First-principles data

Compound, Case, Method, Remark, Calculated change in the band gap on doping (between the host-like band edges) [eV]
In2O3 (Ia-3) with P on 3.12% of the In sites (9.5×10²⁰ cm⁻³), "periodic array of neutral dopants, site beside 6 O, at the undoped r2SCAN lattice, site symmetry 2, no spin-orbit coupling", TASK on r2SCAN geometries, the same calculation in HSE06 missed its lab check, -0.144
thallium-doped InSb (F-43m) with a dopant concentration of 4.5×10²⁰ atoms/cm³ (3.12% of the indium replaced), "ordered neutral dopants, r2SCAN+rVV10 lattice parameters of the pristine host, spin-orbit coupling neglected", HSE06 on r2SCAN geometries, this method missed its lab check, -0.056
α-Ga2O3 (R-3c) with a 4.17% F fraction on the O sublattice (2.6×10²¹ cm⁻³), "periodic array of neutral dopants, at the undoped r2SCAN lattice, no spin-orbit coupling", LAK on r2SCAN geometries, the same calculation in HSE06 missed its lab check, -0.130
"substitutionally Nb-doped MgZnO2 (Pmc21, 6.25% of Zn sites, 1.3×10²¹ cm⁻³)", "ordered alloy, periodic array of neutral dopants, at the undoped r2SCAN lattice, no spin-orbit coupling", HSE06 on r2SCAN geometries, this method missed its lab check, -0.105
"BAs:C (F-43m, N_C = 5.7×10²⁰ cm⁻³, 1.56% of As sites)", "periodic array of neutral dopants, at the undoped r2SCAN lattice, no spin-orbit coupling", r²SCAN, the same calculation in HSE06 missed its lab check, -0.007
"Sb-substituted Si3Ge (P-4m2, 0.521% of Si atoms replaced, dopant density 1.9×10²⁰ cm⁻³)", "ordered alloy, periodic array of neutral dopants, site beside 2 Si and 2 Ge, at the undoped r2SCAN lattice, site symmetry mm2, no spin-orbit coupling", r²SCAN, "the same calculation in HSE06 missed its lab check; another form is close in energy, and other methods may prefer it", -0.012
2H-WSe2 (P63/mmc) with Cl on 6.25% of the Se sites (2.0×10²¹ cm⁻³), "bulk layered crystal, periodic array of neutral dopants, at the undoped r2SCAN+rVV10 lattice, no spin-orbit coupling", HSE06 on r2SCAN+rVV10 geometries, this method missed its lab check, -0.168
"1.4×10²¹ cm⁻³ Ge-doped InAlP2 (P-4m2 host, In-site dopant fraction 12.5%)", "ordered alloy, periodic array of neutral dopants, at the undoped r2SCAN lattice, no spin-orbit coupling", LAK on r2SCAN geometries, not checked against measurements, -0.050
"Ta-substituted beta-Ga2O3 (C2/m, Ga-site fraction 2.5%, dopant concentration 9.5×10²⁰ cm⁻³)", "periodic array of neutral dopants, site beside 6 O, at the undoped r2SCAN lattice, site symmetry m, no spin-orbit coupling", LAK on r2SCAN geometries, the same calculation in HSE06 missed its lab check, 0.020
InGaZnO4 (space group R3m) doped with 1.4×10²¹ cm⁻³ Sb on 11.1% of the Zn sites, "crystal with Ga and Zn in separate layers, periodic array of neutral dopants, at the undoped r2SCAN lattice, site symmetry m, no spin-orbit coupling", r²SCAN, "the same calculation in HSE06 missed its lab check; another form is close in energy, and other methods may prefer it", 0.737
"Ce-substituted Zn2SnO4 (P4122) (6.25% Sn-site substitution, [Ce] = 7.7×10²⁰ cm⁻³)", "periodic array of neutral dopants, at the undoped r2SCAN lattice, no spin-orbit coupling", TASK on r2SCAN geometries, the same calculation in HSE06 missed its lab check; other states lie between the host-like edges, 0.096
MgZnO2 (Pmc21) with Al on 12.5% of the Mg sites (2.6×10²¹ cm⁻³), "ordered alloy, periodic array of neutral dopants, at the undoped r2SCAN lattice, no spin-orbit coupling", TASK on r2SCAN geometries, the same calculation in HSE06 missed its lab check, -0.200
"heavily nitrogen-doped ZnTe (F-43m, 1.1×10²¹ dopant atoms/cm³ on 6.25% of the tellurium sites)", "periodic array of neutral dopants, at the undoped r2SCAN+rVV10 lattice, no spin-orbit coupling", r²SCAN, the same calculation in HSE06 missed its lab check, -0.562
BP (F-43m) with Te on 1.56% of the P sites (6.7×10²⁰ cm⁻³), "periodic array of neutral dopants, at the undoped r2SCAN lattice, no spin-orbit coupling", r²SCAN, the same calculation in HSE06 missed its lab check, -0.034
3C-SiC (F-43m) with S on 3.12% of the C sites (1.5×10²¹ cm⁻³), "periodic array of neutral dopants, at the undoped r2SCAN lattice, no spin-orbit coupling", HSE06 on r2SCAN geometries, this method missed its lab check, -0.133
"In-doped GaN (P63mc, 6.25% of Ga sites substituted, 2.7×10²¹ cm⁻³)", "periodic array of neutral dopants, at the undoped r2SCAN lattice, no spin-orbit coupling", TASK on r2SCAN geometries, the same calculation in HSE06 missed its lab check, -0.156
"Zn2SnO4 (P4122), with 12.5% of Sn replaced by W (1.5 × 10^21 cm^-3)", "periodic array of neutral dopants, at the undoped r2SCAN lattice, no spin-orbit coupling", TASK on r2SCAN geometries, the same calculation in HSE06 missed its lab check; other states lie between the host-like edges, 0.153
cubic BN (F-43m) with Ge on 6.25% of the B sites (5.3×10²¹ cm⁻³), "periodic array of neutral dopants, at the undoped r2SCAN lattice, no spin-orbit coupling", r²SCAN, the same calculation in HSE06 missed its lab check, -0.280
rutile GeO2 (P42/mnm) with Cl/(Cl+O) = 3.12% (2.2×10²¹ cm⁻³), "periodic array of neutral dopants, at the undoped r2SCAN lattice, no spin-orbit coupling", r²SCAN, the same calculation in HSE06 missed its lab check, -0.025
Si (Fd-3m) doped with 0.781 at.% substitutional Be (3.9×10²⁰ cm⁻³), "periodic array of neutral dopants, at the undoped r2SCAN lattice, no spin-orbit coupling", r²SCAN, the same calculation in HSE06 missed its lab check, -0.095
"InSb:Si (F-43m, N_Si = 9.0×10²⁰ cm⁻³, 6.25% of Sb sites)", "periodic array of neutral dopants, at the undoped r2SCAN+rVV10 lattice, no spin-orbit coupling", TASK on r2SCAN geometries, the same calculation in HSE06 missed its lab check, 0.020
"3C-SiC:Pb (F-43m, [Pb] = 1.5×10²¹ cm⁻³, 3.12% of Si sites)", "periodic array of neutral dopants, at the undoped r2SCAN lattice, no spin-orbit coupling", r²SCAN, the same calculation in HSE06 missed its lab check, 0.012
"heavily silicon-doped BP (F-43m, 1.3×10²¹ dopant atoms/cm³ on 3.12% of the phosphorus sites)", "periodic array of neutral dopants, at the undoped r2SCAN lattice, no spin-orbit coupling", r²SCAN, the same calculation in HSE06 missed its lab check, -0.090
2H-stacked MoS2 (P63/mmc) in which hafnium substitutes for 4.17% of the molybdenum atoms (impurity density 7.7×10²⁰ cm⁻³), "bulk layered crystal, periodic array of neutral dopants, at the undoped r2SCAN+rVV10 lattice, no spin-orbit coupling", LAK on r2SCAN+rVV10 geometries, "not checked against measurements; its carriers just fill a band of the ordered array, and might be free in a random alloy", -0.082